We ran LDA on HfMo3SSe5Te2 (Pm) (remark: doubtful: it includes the strain energy of another functional's geometry) and found that its energy of mixing from Mo4SSe5Te2 and Hf4SSe5Te2 in the Pm structure is 29.51 meV/atom.